Computed values

formula & space group & system & method & remark & result \\
\hline
SnTe2 & P63mc & S substituting for Te (site 1 of 2), 1 in 16 & r²SCAN-L & doubtful: it includes the strain energy of another functional's geometry & ΔE_sub -0.26 eV \\
H6AsNO4 & I-42d, No. 122 & Si on the As site, 1/4 substitution & HSE06 & - & calculated largest gap near EF 5.520 eV; calculated ε(lowest unoccupied) − ε(highest occupied) 0.000 eV; total spin magnetic moment of the cell 1 μ_B \\
GaAlSb2 & I-42d, No. 122 & (110)-oriented surface, 8.7-Å-thick slab & HSE06 & - & ionisation energy 5.09 eV \\
ScVFe2 & P4/mmm & (110) surface, 10.3 Å film & LDA & - & DOS near EF (about ±0.2 eV) 0.928 states/eV per atom \\
YScSb2 & R-3m, No. 166 & Lu on the Y site, 1/7 substitution & r2SCAN & - & unit-cell edge length a 4.271 angstrom; c 20.89 angstrom; average bond length at the dopant site (6 nearest neighbors) 3.046 angstrom; relative change in volume per atom -0.492 % \\
M-type LuTaO4 & C2/c & Cd substituting for Ta, 12.5% Cd & r2SCAN & - & unit-cell edge length a 6.949 angstrom; b-axis length 10.84 angstrom; c 5.075 angstrom; average bond length at the dopant site (4 nearest neighbors) 2.146 angstrom; relative change in volume per atom 1.321 % \\
Ag2PdSn & P-6m2, No. 187 & - & r2SCAN & - & DOS near EF (about ±0.4 eV) 0.452 states/eV per atom \\
In4SbTe3 & I4/mmm, No. 139 & - & r²SCAN+SOC & doubtful: it includes the strain energy of another functional's geometry & ΔEf -0.33 eV atom⁻¹ \\
BeZn2SeTe2 & P3m1, No. 156 & (11-20)-oriented surface, 8.2-Å-thick slab & PBEsol & - & electron affinity (EA) 3.43 eV \\
WMo9Ge4Si2 & P1, No. 1 & neutral vacancy on the Mo sublattice (site 5 of 8), 32-atom supercell & r2SCAN & - & DOS near EF (about ±0.4 eV) 0.564 states/eV per atom \\
CdSn5Se6 & C2/m & (010) surface, 18.8 Å film & HISS & - & calculated band gap Eg 0.43 eV \\
IrRh2Pt & P4/mmm, No. 123 & (110)-oriented surface, 9.6-Å-thick slab & TM & - & work function Φ 5.35 eV \\
Fe5Pt2PdNi2 & P4/mmm & - & WC & - & DOS near EF (about ±0.4 eV) 0.817 states/eV per atom; spin polarization P close to the Fermi level -56.17 %; largest on-site spin moment 2.893 μ_B \\
Ta5Pt & C2/m, No. 12 & (100)-oriented surface, 19.3-Å-thick slab & EAM (force field) & - & surface energy γ 2.54 J m-2 \\
half-Heusler HfRuSb & - & (110)-oriented surface, 13.2-Å-thick slab & r²SCAN+SOC & - & work function Φ 4.04 eV \\
hexagonal-diamond Ge & P63/mmc & Mn substituting for Ge, 1 in 48 & PBEsol & - & unit-cell edge length a 3.982 angstrom; c 6.616 angstrom; average bond length at the dopant site (4 nearest neighbors) 2.389 angstrom; relative change in volume per atom -0.739 % \\
ScAgGe & P-6m2, No. 187 & Al on the Ge site, 1/12 substitution & r²SCAN+SOC & doubtful: it includes the strain energy of another functional's geometry & ΔE_sub 0.11 eV \\
TiFe3C & Pm-3m & neutral C vacancy, 35-atom cell, from the pure elements & HSE06 & doubtful: it includes the strain energy of another functional's geometry & formation energy E_f 0.96 eV \\
Zr2Ti2CrN5 & I4/mmm, No. 139 & - & BLYP & - & DOS near EF (about ±0.2 eV) 0.412 states/eV per atom; spin polarization P close to the Fermi level -1.17 %; largest on-site spin moment 2.658 μ_B \\
Hg3S2Se & Cmc2_1, No. 36 & (010)-oriented surface, 10.9-Å-thick slab & r2SCAN & - & ionisation energy 5.68 eV \\
MgGa2SnAs4 & I-42m, No. 121 & - & vdW-DF-cx & - & calculated largest gap near EF 0.304 eV; calculated ε(lowest unoccupied) − ε(highest occupied) 0.304 eV \\
Mg2Ga & R32, No. 155 & (10-10)-oriented surface, 9.2-Å-thick slab & PBEsol & - & surface energy γ 0.75 J m-2 \\
Cr3Mn4 & I4/mmm & (101) surface, 8.2 Å film & PBEsol & - & work function Φ 4.39 eV \\
BaSrO2 & P4/mmm, No. 123 & - & SG4 & - & elastic stiffness c44 41.55 GPa; polycrystalline Poisson's ratio ν (Hill average) 0.269; longitudinal wave speed cL in a polycrystal 5.027 km s⁻¹; isotropic aggregate VS 2.826 km s⁻¹; θD^el 351.1 K \\
LuScC3N6 & R3 & - & TASK & doubtful & electron band mass 1.24 mₑ \\
Al5P2As3 & C2 & - & LDA & - & orientationally averaged effective hole mass (harmonic average) 0.274 mₑ \\
Mg2CuAl & - & thin (0001)-oriented layer, film thickness ~13 Å, plane indexed on the ordered lattice & HSE06 & - & DOS near EF (about ±0.2 eV) 0.294 states/eV per atom \\
Cs2RbI3 & Immm, No. 71 & (100)-oriented surface, 10.6-Å-thick slab & HSE06 & - & ionisation energy 5.84 eV \\
Zr2Ti5N7 & R-3m & Pb substituting for Ti (site 3 of 3), 20% Pb & HSE06 & - & DOS near EF (about ±0.4 eV) 0.196 states/eV per atom \\
Sr3Au2Ge2 & C2/m & (001) surface, 7.2 Å film & r2SCAN & - & ⟨dNN⟩ 2.809 angstrom; film thickness (nucleus to nucleus) 5.428 angstrom; separation of the closest pair of atoms 2.440 angstrom \\
NaBa2RuO6 & Fm-3m & (110) surface, 8.7 Å film & PBEsol & - & DOS near EF (about ±0.2 eV) 0.472 states/eV per atom; spin polarization P close to the Fermi level 69.47 %; largest on-site spin moment 0.730 μ_B \\
CoAl3 & P42/mnm & neutral Al-on-Co antisite, 32-atom cell & r2SCAN & - & mean outward relaxation of the nearest neighbours around the defect 0.129 angstrom; largest displacement of a host atom 0.402 angstrom \\